Calculated properties

Sn2SiSe2S2 in Cm
functional: HSE06
remark: doubtful: the cell and its end members may not have kept one structure
energy of mixing from Sn2SiSe4 and Sn2SiS4 in the Cm structure: -8.438 meV/atom

Fe-Co-Ni compound Fe2CoNi in #47, (110) facet, 4.0 Å film
functional: MACE-MPA-0 (machine-learned potential)
surface energy: 1.97 J/m2

PbCd3Se2Te2 in #8, Sb_{Se} center (4-fold site), 1 in 8
functional: N12
remark: doubtful: it includes the strain energy of another functional's geometry
substitution energy: 1.58 eV

Cd3Hg2Se5 in Imm2
functional: r2SCAN
lattice constant a: 4.358 Å
lattice constant b: 21.76 Å
lattice constant c: 6.141 Å

orthorhombic Sb2S3, Se_{Sb} center (5-fold site), 1 in 16
functional: r²SCAN+rVV10
lattice constant a: 11.41 Å
lattice constant b: 3.850 Å
lattice constant c: 11.20 Å
mean distance from the doped site to its 5 nearest neighbours: 2.801 Å
change in volume per atom: -0.317 %

La4SiAs2Se in P2/m
functional: PBEsol
formation energy: -1.44 eV/atom

scandium nickel phosphide (Sc2Ni12P7) in #174, P_{Sc}[0] center (15-fold site), 42-atom cell
functional: r2SCAN
density of states within about 0.4 eV of the Fermi level: 0.493 states/eV per atom

ZrV2Ga4 in I4/mmm, (101) surface, 4.0 Å film
functional: PBEsol
density of states within about 0.2 eV of the Fermi level: 0.931 states/eV per atom

Ga3Al2N2P3 in Cm, (010) surface, 7.1 Å film
functional: r2SCAN
ionization energy: 5.70 eV

Cu2Ga4P2Se3S in #5
functional: r²SCAN+D3(BJ)-ATM
mean electron effective mass: 0.12 m_e

Ti-Nb-Fe compound TiNbFe4 in #216, Fe_{Nb}[0] center, 24-atom cell
functional: r2SCAN
remark: doubtful
density of states within about 0.4 eV of the Fermi level: 0.783 states/eV per atom
spin polarisation near the Fermi level: -4.04 %
net spin moment of the cell: 33.74 μB
largest spin moment on one atom: 3.195 μB

TlSbTeO6 in #149, (11-20) facet, 7.9 Å film
functional: PBEsol
calculated smallest direct gap: 2.084 eV

Pd7SnGe2 in I4/mmm
functional: PET-MAD-S 1.6 (machine-learned potential)
elastic constant C44: 55.72 GPa
Poisson's ratio (Hill average): 0.339
longitudinal speed of sound in a polycrystal: 4.499 km/s
transverse speed of sound in a polycrystal: 2.218 km/s
elastic Debye temperature: 293.2 K

Sc-Fe-Cu compound Sc2Fe3Cu in #194, (10-10) facet, 12.5 Å film
functional: PBEsol
calculated band gap: 0.00 eV

Y-Sc-Cu compound YScCu in #129, (100) facet, 11.1 Å film
functional: GAM
work function: 2.78 eV

chalcopyrite AgAlTe2, Mo_{Ag} center, 1 in 8
functional: HSE06
remark: doubtful: it includes the strain energy of another functional's geometry
substitution energy: 2.67 eV

HgGaTeI in #156
functional: LDA
elastic constant C44: 18.20 GPa
Poisson's ratio (Hill average): 0.298

Mg-Y-Au compound Mg3Y2Au4 in #164
functional: PET-OMAD-S (machine-learned potential)
volume: 20.3 Å³/atom

SrMnTeO6 in P312, (11-20) surface, 7.6 Å film
functional: BEEF-vdW
largest spin moment on one atom: 2.688 μB

LiH2AsOF6 in #74, V_{F}[0] center (site 1 of 2), 44-atom cell
functional: r2SCAN
mean outward shift of the defect site's first shell of neighbours: -0.009 Å
largest shift of a host atom: 0.120 Å

titanium zirconium molybdenum selenide (Ti2ZrMoSe8) in #12, isolated sheet, 1 layer
functional: r2SCAN
remark: doubtful: it includes the strain energy of another functional's geometry
formation energy: -1.12 eV/atom

Ru-Co compound Ru2Co3 in #12, (100) facet, 10.9 Å film
functional: LDA
calculated band gap: 0.00 eV

ZrTiCo2Ge2 in Cm
functional: r²SCAN+rVV10
density of states within about 0.4 eV of the Fermi level: 0.714 states/eV per atom
energy of mixing from TiCoGe and ZrCoGe in the P63mc structure: -4.866 meV/atom

Ga5Al3N8 in R3m, B substituting for Ga (site 4 of 5), 20% B
functional: HSE06
lattice constant a: 3.082 Å
lattice constant c: 60.35 Å
mean distance from the doped site to its 4 nearest neighbours: 1.767 Å
change in volume per atom: -6.065 %